First-principles data

Calculations on a regular Si-Si bond with added F near the interface of Si4O5N2 on Si(001) (0.1 Å into the amorphous Si4O5N2 from interface 2) with TASK (remark: one site in one model; shallow levels aren't counted; the defect moves or rebonds away from this site; includes a wider rearrangement of the stack; its depth differs with its charge) yield a stable charge state q for E_F = E_V (Si) of 1 e and a defect charge state with the Fermi level at the Si conduction band edge of -1 e.